Formula  Space group  Functional  Single-crystal elastic constant C44 [GPa]  ν (Hill average)  Longitudinal wave speed cL in a polycrystal [km s⁻¹]  Speed of sound (shear waves, polycrystal) [km s⁻¹]  Elastic Debye temperature θD [K]
MgCd2Zn3Te6  P3m1  SevenNet-l3i5 (machine-learned potential)  12.50  0.331  3.328  1.671  174.4